Simulation summary

Formula, Space group, Case, Theory, Calculated bandgap [eV]
Rb2TeBr4I2, C2/m, with the lattice vectors of K2TeBr4I2, SCAN, 1.75
AlGaY2N4, P3m1, -, LAK, 2.13
CdCa3O4, Pmmm, -, DFT (LDA), 2.37
ZnHg2MgTe3S, Cm, -, DFT-HSE06, 1.16
YNi2Si2, I4/mmm, -2% biaxial strain in the (110) plane, OFR2, 0.00
Sc2GeS, P6_3/mmc, -, DFT (LDA), 0.00
CsRbTlInO4, P2/m, -, mTASK, 2.32
zinc silicon nitride, R3m, (10-10)-plane biaxial strain: -0.5%, ωB97X, 7.31